Relaxed structures from a DFT study of Ga on P's site at the B core of the 30° Shockley partial in BP (F-43m)

They can include metastable forms and reference structures, such as a clean host or a free molecule. Learned potentials proposed many of the starting structures, and made any amorphous part.

The defect in the dipole's cell (B288GaP287, charge +1, net moment 1 μB), relaxed in r2SCAN:
576
Lattice="17.1489 -15.7539 0.7958 16.2748 15.7539 -0.6512 0 0 12.8304" pbc="T T T"
B 10.003 5.543 -0.208
P 10.006 7.531 -0.237
B 11.877 8.183 -0.151
B 22.994 8.19 -0.204
P 13.769 4.906 -0.099
P 19.333 4.912 -0.084
B 15.623 5.56 -0.08
B 21.17 5.574 -0.131
P 15.607 7.524 -0.094
P 21.154 7.528 -0.14
B 17.46 8.177 -0.092
P 17.466 10.14 -0.071
P 11.895 10.158 -0.132
B 13.768 10.804 -0.077
B 19.316 10.791 -0.091
P 17.542 2.289 -0.01
B 13.817 2.942 -0.044
B 19.374 2.952 -0.037
P 13.815 12.771 -0.016
P 19.34 12.754 -0.039
B 15.686 13.429 0.007
P 10.334 -0.368 0.147
P 15.794 -0.334 0.09
P 21.327 -0.325 0.108
B 12.127 0.313 0.078
B 17.625 0.326 0.074
B 23.107 0.351 0.12
B 10.368 -2.344 0.242
B 21.466 -2.29 0.245
P 23.422 -5.563 0.384
B 8.579 -5.026 0.374
P 8.58 -3.115 0.372
P 6.719 -5.628 0.463
B 25.3 -4.911 0.493
P 25.313 -2.925 0.468
B 4.904 -2.348 0.569
B 27.214 -2.275 0.737
P 4.955 -0.353 0.702
B 3.172 0.332 0.783
P 32.955 -0.337 0.915
B 31.134 0.334 0.956
P 3.36 2.309 0.956
B 5.261 2.949 1.033
P 27.349 -0.298 1.077
P 5.303 4.919 1.105
B 27.59 3.019 1.213
P 27.616 4.962 1.246
B 7.186 5.545 1.263
B 9.073 8.193 1.341
P 9.143 2.238 1.434
P 25.761 2.383 1.394
P 10.962 4.897 1.43
B 23.931 5.603 1.36
P 23.923 7.546 1.37
B 11.002 2.926 1.494
B 22.129 2.967 1.503
P 16.558 4.906 1.533
P 22.101 4.927 1.457
B 12.824 5.558 1.486
B 18.402 5.562 1.52
P 12.814 7.528 1.468
P 18.384 7.522 1.507
B 14.676 8.18 1.506
B 20.229 8.176 1.475
P 14.689 10.147 1.528
P 20.23 10.13 1.493
B 16.55 10.8 1.543
P 7.673 -0.542 1.597
P 14.762 2.286 1.585
P 20.307 2.295 1.569
B 16.603 2.944 1.582
P 16.589 12.766 1.599
B 18.445 13.425 1.591
P 14.959 -13.436 1.743
B 16.817 -12.773 1.739
P 13.026 -0.344 1.716
P 18.553 -0.333 1.695
P 24.055 -0.29 1.696
B 9.384 0.29 1.717
B 14.857 0.323 1.687
B 20.366 0.33 1.681
P 16.863 -10.809 1.802
B 18.725 -10.157 1.823
B 13.182 -10.142 1.845
B 15.034 -7.532 1.842
P 15.02 -5.572 1.834
B 16.864 -4.916 1.828
P 11.29 -2.98 1.848
P 16.821 -2.954 1.784
B 13.114 -2.307 1.791
B 18.662 -2.297 1.788
P 13.189 -8.187 1.867
P 18.743 -8.189 1.851
B 20.606 -7.54 1.896
P 20.599 -5.57 1.884
B 11.32 -4.94 1.884
B 22.46 -4.912 1.949
P 22.428 -2.94 1.89
P 24.353 -8.219 2.042
B 9.497 -7.565 1.96
P 9.491 -5.622 1.97
B 7.649 -2.438 1.963
B 24.279 -2.251 1.954
B 25.747 0.528 1.981
P 26.241 -5.577 2.123
B 5.798 -4.981 2.09
P 5.809 -3.037 2.124
B 28.119 -4.933 2.26
P 28.16 -2.959 2.325
B 6.025 0.294 2.277
B 30.057 -2.318 2.393
P 2.262 -0.342 2.367
B 0.444 0.332 2.409
P 30.237 -0.337 2.548
B 28.457 0.335 2.619
P 6.212 2.258 2.629
P 28.509 2.33 2.76
B 8.13 2.864 2.945
P 8.132 4.866 2.911
B 26.697 5.617 2.87
B 24.835 3.114 2.958
P 24.839 5.015 2.958
B 10.006 5.541 3.001
P 10.007 7.528 2.974
B 23 8.183 3.001
P 11.96 2.274 3.146
P 23.053 2.332 3.104
P 13.767 4.905 3.11
P 19.336 4.911 3.122
B 15.621 5.56 3.128
B 21.174 5.573 3.074
P 15.607 7.524 3.113
P 21.156 7.529 3.065
B 11.877 8.183 3.059
B 17.46 8.178 3.115
P 17.469 10.142 3.135
P 11.895 10.16 3.079
B 13.767 10.805 3.135
B 19.321 10.796 3.115
B 23.081 0.349 3.244
P 17.544 2.289 3.198
B 13.812 2.939 3.166
B 19.377 2.95 3.171
P 13.812 12.772 3.197
P 19.356 12.759 3.165
B 15.682 13.43 3.22
P 17.722 -13.438 3.332
P 15.801 -0.333 3.301
P 21.296 -0.321 3.301
B 12.07 0.312 3.308
B 17.626 0.325 3.287
B 14.069 -12.762 3.373
B 19.596 -12.777 3.361
P 14.099 -10.801 3.429
P 19.648 -10.812 3.428
B 15.949 -10.148 3.416
P 15.96 -8.186 3.442
P 17.8 -5.569 3.442
B 14.091 -4.92 3.438
P 14.051 -2.959 3.398
P 19.61 -2.952 3.417
B 15.884 -2.297 3.377
B 21.454 -2.285 3.446
P 10.234 -0.374 3.377
B 21.522 -10.169 3.493
P 10.427 -8.199 3.539
P 21.544 -8.193 3.516
B 12.266 -7.536 3.482
B 17.813 -7.533 3.45
P 12.254 -5.582 3.477
B 19.653 -4.917 3.467
B 10.353 -2.33 3.454
B 23.416 -7.544 3.611
P 23.422 -5.556 3.584
B 8.554 -4.961 3.587
P 8.541 -3 3.587
P 25.308 -2.881 3.628
P 6.717 -5.622 3.67
B 25.296 -4.88 3.671
B 4.937 -2.35 3.774
B 27.237 -2.269 3.919
P 5.074 -0.372 3.884
B 25.797 0.53 3.869
B 3.243 0.322 3.962
P 32.943 -0.337 4.146
P 27.478 -0.299 4.173
B 31.125 0.335 4.189
P 3.373 2.303 4.155
B 5.268 2.942 4.23
P 5.307 4.917 4.308
B 27.614 3.032 4.388
P 27.625 4.971 4.444
P 25.792 2.395 4.454
B 7.188 5.547 4.468
B 9.069 8.208 4.542
P 10.957 4.891 4.64
B 23.93 5.619 4.589
P 23.923 7.557 4.593
P 9.117 2.229 4.65
B 10.989 2.917 4.705
B 22.132 2.977 4.71
P 16.559 4.907 4.74
P 22.101 4.936 4.67
B 12.822 5.554 4.694
B 18.402 5.563 4.726
P 12.813 7.525 4.676
P 18.384 7.522 4.714
B 14.677 8.178 4.714
B 20.227 8.177 4.68
P 14.691 10.145 4.734
P 20.227 10.129 4.701
B 16.552 10.799 4.749
P 24.184 -0.27 4.763
P 14.765 2.286 4.791
P 20.311 2.299 4.781
B 16.606 2.945 4.789
P 16.594 12.765 4.803
B 18.452 13.424 4.794
P 13.044 -0.342 4.909
P 18.563 -0.33 4.91
B 14.867 0.324 4.887
B 20.383 0.334 4.889
P 14.961 -13.433 4.957
B 16.818 -12.77 4.953
P 16.865 -10.806 5.011
B 18.726 -10.152 5.033
B 13.189 -10.135 5.05
P 15.022 -5.569 5.044
B 16.866 -4.913 5.037
P 11.294 -2.98 5.049
P 16.823 -2.951 4.995
B 13.119 -2.306 4.995
B 18.664 -2.294 4.998
B 9.276 0.279 4.987
P 13.193 -8.182 5.074
P 18.745 -8.185 5.059
B 15.037 -7.528 5.05
B 20.609 -7.533 5.104
P 20.605 -5.561 5.09
B 11.323 -4.938 5.086
P 22.444 -2.922 5.086
B 24.308 -2.226 5.13
P 24.353 -8.214 5.246
B 9.499 -7.561 5.156
P 9.494 -5.621 5.158
B 22.47 -4.898 5.151
P 26.232 -5.552 5.32
B 5.793 -4.985 5.301
P 5.797 -3.044 5.349
B 7.623 -2.43 5.26
B 28.112 -4.921 5.468
P 28.148 -2.944 5.534
B 30.043 -2.31 5.604
P 2.292 -0.343 5.556
B 0.473 0.333 5.602
B 5.911 0.313 5.55
P 7.612 -0.537 5.664
P 30.168 -0.325 5.777
B 28.334 0.363 5.842
P 6.187 2.271 5.851
P 28.474 2.342 5.967
B 24.897 2.991 6.137
P 8.127 4.872 6.12
B 26.706 5.615 6.074
B 8.119 2.875 6.157
P 24.87 4.954 6.153
B 10.003 5.545 6.207
P 10.005 7.534 6.176
B 22.994 8.195 6.209
P 11.97 2.275 6.349
P 23.083 2.329 6.293
P 13.77 4.906 6.317
P 19.334 4.915 6.329
B 15.623 5.561 6.336
B 21.167 5.587 6.276
P 15.607 7.525 6.322
P 21.153 7.536 6.271
B 11.877 8.184 6.263
B 17.46 8.177 6.324
P 17.466 10.14 6.344
P 11.895 10.16 6.28
B 13.768 10.805 6.338
B 19.316 10.791 6.325
B 23.224 0.37 6.373
P 17.546 2.29 6.407
B 13.817 2.942 6.372
B 19.377 2.953 6.376
P 13.816 12.772 6.398
P 19.34 12.754 6.377
B 15.688 13.43 6.423
P 17.733 -13.437 6.537
P 15.8 -0.332 6.514
P 21.385 -0.313 6.477
B 12.127 0.313 6.496
B 17.635 0.328 6.498
B 14.055 -12.764 6.582
B 19.605 -12.778 6.564
P 14.096 -10.8 6.637
P 19.652 -10.811 6.633
B 15.948 -10.148 6.624
P 15.962 -8.183 6.65
P 17.807 -5.564 6.649
B 14.09 -4.916 6.647
P 14.05 -2.956 6.608
P 19.625 -2.942 6.622
B 15.886 -2.295 6.587
B 21.477 -2.276 6.646
P 10.334 -0.367 6.563
B 21.526 -10.169 6.698
P 10.424 -8.192 6.746
P 21.546 -8.191 6.722
B 12.266 -7.534 6.69
B 17.816 -7.53 6.658
P 12.251 -5.579 6.685
B 19.662 -4.909 6.674
B 10.368 -2.343 6.658
B 23.417 -7.539 6.817
P 23.422 -5.548 6.79
B 8.579 -5.024 6.789
P 8.58 -3.114 6.787
P 25.299 -2.858 6.84
P 6.719 -5.625 6.877
B 25.292 -4.864 6.879
B 4.904 -2.348 6.985
B 27.216 -2.254 7.137
P 4.955 -0.353 7.118
B 3.172 0.332 7.199
P 32.963 -0.337 7.336
B 31.145 0.336 7.375
P 3.361 2.31 7.371
B 5.262 2.951 7.448
P 27.395 -0.279 7.454
P 5.303 4.921 7.52
B 27.607 3.038 7.617
P 27.625 4.977 7.657
B 7.186 5.55 7.677
B 9.069 8.208 7.748
P 9.143 2.239 7.849
P 25.773 2.433 7.765
P 10.961 4.899 7.844
B 23.934 5.623 7.771
P 23.924 7.559 7.785
B 11.001 2.927 7.909
B 22.134 3.007 7.885
P 16.559 4.907 7.948
P 22.102 4.952 7.861
B 12.824 5.559 7.901
B 18.404 5.563 7.935
P 12.813 7.53 7.883
P 18.385 7.523 7.922
B 14.676 8.18 7.921
B 20.23 8.176 7.891
P 14.689 10.148 7.943
P 20.23 10.13 7.909
P 7.672 -0.542 8.012
P 24.105 -0.242 8.025
P 14.764 2.287 8.001
P 20.324 2.308 7.981
B 16.606 2.944 7.998
B 16.549 10.8 7.958
P 16.589 12.766 8.015
B 18.445 13.425 8.007
P 13.028 -0.343 8.132
P 18.602 -0.325 8.113
B 9.383 0.29 8.133
B 14.859 0.324 8.104
B 20.448 0.347 8.08
P 14.966 -13.433 8.157
B 16.823 -12.77 8.156
P 16.867 -10.806 8.217
B 18.728 -10.153 8.239
B 16.873 -4.909 8.244
P 16.834 -2.946 8.202
B 13.116 -2.305 8.208
B 18.684 -2.288 8.206
B 13.19 -10.133 8.259
P 13.195 -8.179 8.282
P 18.747 -8.184 8.266
B 15.039 -7.525 8.257
B 20.611 -7.532 8.311
P 15.026 -5.566 8.25
P 20.609 -5.559 8.298
B 11.322 -4.936 8.3
P 11.291 -2.978 8.264
P 22.448 -2.917 8.298
B 25.799 0.574 8.262
B 9.5 -7.558 8.375
P 9.492 -5.617 8.385
B 22.471 -4.895 8.361
B 7.649 -2.438 8.378
B 24.294 -2.208 8.358
P 24.353 -8.212 8.454
P 26.235 -5.552 8.522
B 5.799 -4.981 8.506
P 5.81 -3.037 8.539
B 28.117 -4.927 8.668
P 28.157 -2.956 8.729
B 6.025 0.295 8.692
B 30.056 -2.317 8.806
P 2.263 -0.342 8.786
B 0.445 0.332 8.829
P 30.241 -0.339 8.967
B 28.455 0.335 9.022
P 6.212 2.258 9.044
P 28.509 2.33 9.168
B 24.844 3.145 9.346
P 8.131 4.868 9.324
B 26.704 5.626 9.282
B 8.13 2.866 9.36
P 24.845 5.037 9.369
B 10.004 5.545 9.414
P 10.005 7.535 9.384
B 23.001 8.184 9.419
B 23.165 0.494 9.525
P 23.052 2.402 9.485
P 13.767 4.905 9.524
P 19.339 4.913 9.537
B 15.622 5.56 9.543
B 21.177 5.575 9.489
P 15.607 7.525 9.528
P 21.158 7.529 9.483
B 11.876 8.186 9.472
B 17.461 8.178 9.53
P 11.891 10.163 9.491
B 13.765 10.805 9.55
B 19.322 10.794 9.531
P 11.96 2.275 9.56
P 17.551 2.291 9.611
B 13.812 2.94 9.581
B 19.385 2.952 9.583
P 17.469 10.142 9.55
P 13.808 12.772 9.613
P 19.356 12.758 9.581
B 15.679 13.429 9.636
P 17.723 -13.438 9.749
P 15.813 -0.332 9.712
P 21.391 -0.296 9.748
B 12.068 0.313 9.723
B 17.648 0.328 9.695
B 14.07 -12.762 9.786
B 19.597 -12.776 9.778
P 14.101 -10.8 9.844
P 19.648 -10.81 9.844
B 15.95 -10.146 9.831
P 14.055 -2.957 9.813
P 19.639 -2.935 9.837
B 15.89 -2.295 9.791
P 10.233 -0.374 9.792
B 21.523 -10.167 9.908
P 15.963 -8.182 9.857
P 21.545 -8.19 9.931
B 12.269 -7.532 9.897
B 17.818 -7.527 9.866
P 12.256 -5.579 9.892
P 17.81 -5.561 9.857
B 14.094 -4.917 9.853
B 19.668 -4.905 9.883
B 10.353 -2.33 9.87
B 21.505 -2.264 9.871
P 10.431 -8.192 9.955
B 23.417 -7.54 10.026
P 23.425 -5.549 9.998
B 8.554 -4.96 10.003
P 8.54 -3 10.003
B 25.843 0.583 10.043
P 6.718 -5.621 10.088
B 25.298 -4.879 10.085
P 25.316 -2.865 10.062
B 4.937 -2.351 10.19
B 27.237 -2.289 10.33
P 5.075 -0.372 10.3
B 3.244 0.322 10.378
P 27.442 -0.325 10.572
P 32.937 -0.338 10.565
B 31.114 0.333 10.61
P 3.373 2.303 10.571
B 5.269 2.941 10.645
P 5.307 4.916 10.723
P 25.76 2.374 10.839
B 27.607 3.016 10.796
P 27.615 4.963 10.857
B 7.188 5.546 10.882
B 23.933 5.611 11.01
P 23.924 7.552 11.012
B 9.069 8.204 10.957
P 9.117 2.229 11.065
B 10.989 2.918 11.118
B 22.134 2.972 11.129
P 10.956 4.893 11.053
P 22.103 4.932 11.091
B 12.821 5.555 11.109
B 18.404 5.562 11.141
P 12.812 7.526 11.09
P 18.384 7.521 11.129
B 14.676 8.178 11.128
B 20.229 8.174 11.098
P 14.69 10.145 11.149
P 20.227 10.127 11.118
P 14.766 2.287 11.204
P 20.313 2.303 11.198
B 16.607 2.944 11.202
P 16.56 4.907 11.154
B 16.551 10.799 11.164
P 16.593 12.764 11.218
B 18.451 13.424 11.209
P 13.044 -0.342 11.319
P 18.577 -0.328 11.319
Ga 24.185 -0.3 11.276
B 14.868 0.323 11.296
B 20.407 0.341 11.308
P 14.955 -13.435 11.373
B 16.815 -12.771 11.369
P 16.863 -10.807 11.427
B 18.725 -10.153 11.448
P 16.827 -2.95 11.408
B 13.118 -2.306 11.408
B 18.673 -2.292 11.412
B 9.275 0.279 11.402
B 13.185 -10.142 11.464
P 13.19 -8.185 11.489
P 18.745 -8.185 11.474
B 15.036 -7.53 11.465
B 20.61 -7.535 11.52
P 15.022 -5.569 11.458
P 20.608 -5.561 11.508
B 11.323 -4.939 11.501
B 16.868 -4.913 11.451
P 11.294 -2.98 11.463
P 22.472 -2.917 11.528
B 9.499 -7.563 11.573
P 9.493 -5.622 11.574
B 22.476 -4.905 11.575
P 24.353 -8.215 11.661
P 26.232 -5.556 11.739
B 5.793 -4.986 11.718
B 7.623 -2.43 11.675
B 24.386 -2.364 11.659
P 5.797 -3.044 11.765
B 28.112 -4.926 11.884
P 28.146 -2.951 11.955
B 30.036 -2.313 12.022
P 2.291 -0.344 11.97
B 0.472 0.331 12.017
B 5.911 0.313 11.965
P 7.612 -0.538 12.079
P 30.136 -0.328 12.191
B 28.272 0.355 12.268
P 6.187 2.271 12.266
P 28.45 2.33 12.388
P 8.127 4.87 12.535
B 26.699 5.599 12.492
B 8.12 2.874 12.572
B 24.886 2.935 12.575
P 24.868 4.922 12.573
P 23.064 2.293 12.72
P 11.97 2.276 12.763
P 17.731 -13.439 12.952
B 14.04 -12.772 12.997
B 19.603 -12.779 12.979
P 19.65 -10.814 13.049
B 15.942 -10.153 13.039
P 14.047 -2.958 13.02
P 19.616 -2.952 13.038
B 15.882 -2.297 12.998
P 14.088 -10.807 13.053
B 21.524 -10.173 13.113
P 15.958 -8.188 13.065
P 21.544 -8.197 13.138
B 12.262 -7.541 13.105
B 17.812 -7.534 13.073
P 12.248 -5.584 13.1
P 17.802 -5.57 13.064
B 14.087 -4.92 13.061
B 19.656 -4.917 13.09
P 10.419 -8.202 13.162
B 23.415 -7.55 13.235
